First-principles data

crystal; symmetry; system; theory; azimuthally averaged tensile surface stress [N/m]
(101) ThNi2Si2 surface; I4/mmm, No. 139; outermost layer a half-occupied layer of Th, subsurface Ni; DFT-r2SCAN; 1.2
Ni2RhTe6; P-31m; (10-12) surface, ending in half a plane of Te over half a plane of Te, Ni, half a plane of Te and Rh; r2SCAN+rVV10; 0.6
(01-1) KGdMo2O8 surface; P-1, No. 2; outermost layer O, subsurface 2 O; DFT-r2SCAN; 0.4
(111) InF2 surface; C2/c, No. 15; outermost layer F, subsurface F; DFT-r2SCAN; 0.1
(311) C15 TaV2 surface; Fd-3m, No. 227; outermost layer a half-occupied layer of V, subsurface Ta; DFT-r2SCAN; 3.1
Sr2CuMnO3S; P4/nmm; (102) surface, ending in O over Mn (out of SrMnO), SrO (out of SrMnO) and Cu; DFT-r2SCAN; 1.0
(100) Cs2RbBiF6 surface; Fm-3m, No. 225; outermost layer a half-occupied layer of Cs, subsurface F; DFT-r2SCAN; 0.0
(110) PdAuZn2 surface; P4/mmm, No. 123; outermost layer PdAuZn2, subsurface PdAuZn2; DFT-r2SCAN; 2.8